{"formula": "a Ge vacancy near the interface of SiO2 on relaxed Si0.25Ge0.75(001)", "case": "9.0 Å into the Si0.25Ge0.75 from interface 2, at a site bonded to 3 Ge + 1 Si", "xc": "TASK", "remark": "one site in one model; shallow levels aren't counted; a nearby site is lower; a lower state of another sort isn't counted", "equilibrium trap charge state with the Fermi level at Ev of Si₀.₂₅Ge₀.₇₅ [e]": 0.00, "charge state with the lowest formation energy for EF at the CBM of Si₀.₂₅Ge₀.₇₅ [e]": -2}